Simulation summary

YMg11In (C2/m); r2SCAN; volume 23.4 Å³ per atom
tetragonal MnCuAu<sub>2</sub> (I4/mmm); r2SCAN; volume 15.5 Å³ per atom
monoclinic Na<sub>3</sub>CrTi<sub>2</sub>S<sub>6</sub> (C2/m); r2SCAN; volume 18.1 Å³ per atom
tetragonal SrCoIn<sub>5</sub> (P4/mmm); r2SCAN; volume 23.9 Å³ per atom
cubic LaCu<sub>5</sub> (F-43m); r2SCAN; volume 15.2 Å³ per atom
monoclinic RaGdF<sub>5</sub> (C2/c); r2SCAN; volume 16.1 Å³ per atom
trigonal PuCuSbH (P3m1); r2SCAN; volume 17.8 Å³ per atom
Tl5Se2I (I4/mcm); r2SCAN+rVV10; volume 31.8 Å³ per atom
tetragonal Cu<sub>4</sub>Au<sub>4</sub>Al<sub>3</sub> (I4/mmm); r2SCAN; volume 14.4 Å³ per atom
tetragonal TaPdPt<sub>6</sub> (P4/mmm); r2SCAN; volume 15.4 Å³ per atom
NaNiCl4 (P-1); r2SCAN+U+rVV10; volume 21.7 Å³ per atom
rhombohedral PtAu (R-3m); r2SCAN; volume 16.3 Å³ per atom